monoclinic MgBiSe2Br (space group C2/m) | r2SCAN+D4 | computed band gap 2.2 eV
tetragonal Mg4Cl3FAt4 (space group I-42m) | DD-r2SCANH | computed band gap 3.2 eV
tetragonal platinum germanide Pt2Ge (space group I4/mmm) | BEEF-vdW | formation energy -0.4 eV/atom
tetragonal LaRh2B2P (space group I4/mmm) | DFT (r2SCAN) | lowest optical phonon at the zone centre (negative if imaginary) -80.56 cm⁻¹
Pb4SnTe5 (space group R-3m) | TASK | computed smallest direct gap 1.393 eV [expt.: Pb0.8Sn0.2Te (alloy, Fm-3m): band gap 0.21 eV (300 K, p-type, near-surface region, from extrapolation of capacitance curve, electrolyte capacitance-voltage)]
hexagonal zirconium platinum silicide ZrPt3Si2 (space group P6/mmm), in the ZrCo3Si2 lattice | LDA (VWN) | computed band gap 0.0 eV
tetragonal ordered In0.75Al0.25Sb (space group I-42m) | DFT (PBEsol) (remark: without LO-TO splitting) | highest zone-center phonon 298 cm-1
trigonal MoSiGe (space group P3212) | MS0 (remark: doubtful: the gap is so narrow that the bands may be inverted) | electron effective mass 0.47 m_e